Task: estimate the CCSD(T)//ωB97X-D3(BJ) result for the gas-phase dissociative ionization e⁻ + Mo(NCMe)2 → Mo(NCMe)⁺ (rearranged) + MeCN + 2 e⁻ (NCMe: acetonitrile) (remark: not checked against measurements; a large triples correction).
Answer: thermodynamic threshold energy at 0 K 7.43 eV

Task: estimate the B2GP-PLYP-D3(BJ)//ωB97X-D3(BJ) result for the gas-phase dissociative ionization e⁻ + YCl3(py) → YCl3 + pyridine⁺ + 2 e⁻ (py: pyridine) (remark: not checked against measurements).
Answer: thermodynamic threshold energy at 0 K 10.88 eV

Q: What does CCSD(T)//ωB97X-D3(BJ) give for the gas-phase dissociative electron attachment e⁻ + BMe2(OtBu) → BMe(OtBu) + CH3⁻ (remark: not checked against measurements)?
A: The thermodynamic threshold energy at 0 K is 4.17 eV.

Q: What does CCSD(T)//ωB97X-D3(BJ) give for the gas-phase dissociative electron attachment e⁻ + Mg(EtCp)F → MgF⁻ + EtCp (remark: not checked against measurements)?
A: The thermodynamic threshold energy at 0 K is 2.16 eV.

Q: What does CCSD(T)//ωB97X-D3(BJ) give for the gas-phase dissociative ionization e⁻ + SiCpMe3 → SiCpMe2⁺ + CH3 + 2 e⁻ (remark: not checked against measurements)?
A: The thermodynamic threshold energy at 0 K is 9.49 eV.

Task: estimate the ωB97M-V//ωB97X-D3(BJ) result for the gas-phase dissociative electron attachment e⁻ + LaH(NEtMe)2 → La(NEtMe)2 + H⁻ (remark: not checked against measurements).
Answer: thermodynamic threshold energy at 0 K 2.29 eV

Task: estimate the ωB97M-V//ωB97X-D3(BJ) result for the gas-phase ion-pair formation e⁻ + MoCl5(SMe) → MoCl5⁻ + SMe⁺ (rearranged) + e⁻ (remark: not checked against measurements; far from the other functionals; spin-contaminated).
Answer: thermodynamic threshold energy at 0 K 4.18 eV

Task: estimate the B2GP-PLYP-D3(BJ)//ωB97X-D3(BJ) result for the gas-phase ion-pair formation e⁻ + TaCl3(NMe2) → TaCl3⁻ + NMe2⁺ (rearranged) + e⁻ (remark: not checked against measurements; a ground state's spin is unsure).
Answer: thermodynamic threshold energy at 0 K 8.44 eV

Task: estimate the ωB97M-V//ωB97X-D3(BJ) result for the gas-phase ion-pair formation e⁻ + SiI(NMe2)3 → SiI(NMe2)2⁻ + NMe2⁺ (rearranged) + e⁻ (remark: not checked against measurements).
Answer: thermodynamic threshold energy at 0 K 7.81 eV

Task: estimate the ωB97M-V//ωB97X-D3(BJ) result for the gas-phase ion-pair formation e⁻ + MgCp(tBu) → MgCp⁻ + tBu⁺ + e⁻ (remark: not checked against measurements).
Answer: thermodynamic threshold energy at 0 K 7.76 eV

Q: What does B2GP-PLYP-D3(BJ)//ωB97X-D3(BJ) give for the gas-phase dissociative electron attachment e⁻ + Y(OH)(OiPr)2 → Y(OiPr)2⁻ + OH (remark: not checked against measurements)?
A: The thermodynamic threshold energy at 0 K is 4.45 eV.

Q: What does B2GP-PLYP-D3(BJ)//ωB97X-D3(BJ) give for the gas-phase dissociative ionization e⁻ + Mg(iPr)2 → Mg(iPr) + iPr⁺ + 2 e⁻ (remark: not checked against measurements)?
A: The thermodynamic threshold energy at 0 K is 9.33 eV.

Task: estimate the CCSD(T)//ωB97X-D3(BJ) result for the gas-phase dissociative electron attachment e⁻ + BF3(PMe3) → BF2(PMe3)⁻ (as loosely held pieces) + F (remark: not checked against measurements).
Answer: thermodynamic threshold energy at 0 K 6.46 eV

Task: estimate the B2GP-PLYP-D3(BJ)//ωB97X-D3(BJ) result for the gas-phase dissociative ionization e⁻ + Ge(hmds)(OH) → Ge(hmds)⁺ + OH + 2 e⁻ (hmds: bis(trimethylsilyl)amido) (remark: not checked against measurements).
Answer: thermodynamic threshold energy at 0 K 10.00 eV

Task: estimate the ωB97M-V//ωB97X-D3(BJ) result for the gas-phase dissociative electron attachment e⁻ + SbMe2(OSiMe3) → SbMe(OSiMe3) + CH3⁻ (remark: not checked against measurements).
Answer: thermodynamic threshold energy at 0 K 2.48 eV

Task: estimate the CCSD(T)//ωB97X-D3(BJ) result for the gas-phase ion-pair formation e⁻ + Sn(NHMe)(NEtMe) → Sn(NEtMe)⁻ + NHMe⁺ (rearranged) + e⁻ (remark: not checked against measurements).
Answer: thermodynamic threshold energy at 0 K 8.22 eV

Task: estimate the ωB97M-V//ωB97X-D3(BJ) result for the gas-phase ion-pair formation e⁻ + MgCpPh → MgCp⁺ + Ph⁻ + e⁻ (remark: not checked against measurements).
Answer: thermodynamic threshold energy at 0 K 8.58 eV

Task: estimate the ωB97M-V//ωB97X-D3(BJ) result for the gas-phase ion-pair formation e⁻ + Ru(NMe2)3 → Ru(NMe2)2⁻ + NMe2⁺ (rearranged) + e⁻ (remark: not checked against measurements; far from the other functionals; a ground state's spin is unsure).
Answer: thermodynamic threshold energy at 0 K 7.73 eV

Q: What does B2GP-PLYP-D3(BJ)//ωB97X-D3(BJ) give for the gas-phase dissociative ionization e⁻ + Hf(NMe2)3 → Hf(NMe2)2 + NMe2⁺ (rearranged) + 2 e⁻ (remark: not checked against measurements)?
A: The thermodynamic threshold energy at 0 K is 9.52 eV.

Q: What does B2GP-PLYP-D3(BJ)//ωB97X-D3(BJ) give for the gas-phase ion-pair formation e⁻ + AsH(NEtMe)2 → As(NEtMe)2⁺ + H⁻ + e⁻ (remark: not checked against measurements)?
A: The thermodynamic threshold energy at 0 K is 7.86 eV.

Task: estimate the r2SCAN-D4//ωB97X-D3(BJ) result for the gas-phase dissociative ionization e⁻ + SiH2(SMe) → SiH2 + SMe⁺ (rearranged) + 2 e⁻ (remark: not checked against measurements).
Answer: thermodynamic threshold energy at 0 K 10.99 eV

Q: What does CCSD(T)//ωB97X-D3(BJ) give for the gas-phase dissociative ionization e⁻ + ZnCl2(NCMe) → ZnCl2⁺ + MeCN + 2 e⁻ (NCMe: acetonitrile) (remark: not checked against measurements)?
A: The thermodynamic threshold energy at 0 K is 12.41 eV.

Q: What does PBE0-D3(BJ)//ωB97X-D3(BJ) give for the gas-phase ion-pair formation e⁻ + MoCl5(py) → MoCl5⁻ + pyridine⁺ + e⁻ (py: pyridine) (remark: not checked against measurements)?
A: The thermodynamic threshold energy at 0 K is 5.97 eV.

Q: What does ωB97M-V//ωB97X-D3(BJ) give for the gas-phase dissociative electron attachment e⁻ + NbF5(NHMe2) → NbF5⁻ + HNMe2 (remark: not checked against measurements)?
A: The thermodynamic threshold energy at 0 K is -0.56 eV.